one adsorbed ruthenium atom at a step with a triangular microfacet (B type) on the (111) surface of copper
functional: RPBE
remark: the same calculation in r2SCAN+rVV10 missed its lab check on barriers; the adatom is metastable, as it's lower once it enters or rearranges the surface
Ed on the upper terrace (hop mechanism): 0.029 eV
hopping activation energy along the base of the step: 0.412 eV
hopping barrier for interlayer transport down the step, measured from the upper-edge site: 0.756 eV
step-edge (Ehrlich–Schwoebel) barrier for interlayer hopping, descent saddle minus terrace saddle: 0.664 eV
push-out barrier for step descent, from the upper edge: 0.008 eV
Schwoebel barrier for exchange at the step edge (descent saddle less terrace saddle): -0.084 eV